First-principles data

Formula & Space group & Theory & Remark & Result \\
\hline
Ta9Os15Al8 & F-43m & r2SCAN & - & energy of formation -0.58 eV/atom \\
LaNiInRuO6 & Pc & r²SCAN+U & - & largest atomic moment 1.66 μB; magnetisation 0.00 T; lead of parallel spins over the best other order -26 meV per magnetic atom \\
FeNbB$_{2}$ & Pnma, No. 62 & PBEsol+DMFT at 600 K with a fixed double counting, paramagnetic & - & paramagnet's gap by DMFT 0.0 eV; mass enhancement by DMFT 2.26; electronic heat capacity coefficient γ by DMFT, per formula unit 25.0 mJ/(mol K²); largest instantaneous local moment along one axis by DMFT 1.95 μB; paramagnet's largest lasting local moment along one axis by DMFT 0.91 μB \\
IrYLaO$_{5}$ & Pmmn, No. 59 & r2SCAN & - & energy of formation -2.63 eV/atom \\
SrLaFeTiBN3 & P4/nmm & PBEsol & the magnetic order is undecided & largest atomic moment 1.33 μB; magnetisation 0.12 T; size of the spin polarisation at Fermi level 28 %; lead of parallel spins over the best other order 0.0 meV per magnetic atom \\
Mo$_{4}$AlLiO$_{8}$ & P6$_{3}$mc, No. 186 & r²SCAN+U & - & density 5.75 g/cm³; energy above competing phases 28 meV/atom \\
Tc$_{2}$Ti$_{3}$ZrSr$_{6}$O$_{18}$ & C2/m, No. 12 & r²SCAN+U & - & volume 12.4 Å³/atom \\
NiYBaO$_{4}$ & P4/nmm, No. 129 & r²SCAN+U & - & density 6.08 g/cm³; energy above competing phases 88 meV/atom; states at Fermi level 0.40 per eV per atom \\